Calculations on an O atom (bonded to 1 Ga and 2 Zn; to 2 Ga and 2 Zn without the defect; 3.20 Å from the defect) at interstitial H (charge -1; as H on metal; nearest metals Zn at 1.6 Å, Ga at 2.4 Å, Ga at 2.6 Å, Zn at 3.3 Å and Zn at 3.4 Å) in melt-quenched amorphous InGaZnO4 (quench rate 270 K/ps) with LAK on r2SCAN geometries (remark: such values missed their lab check; a learned potential made the glass; usually not the lowest form at this charge; includes a lasting rearrangement of the glass) yield an electric quadrupole coupling constant C_Q of the O-17 nucleus of -4.91 MHz.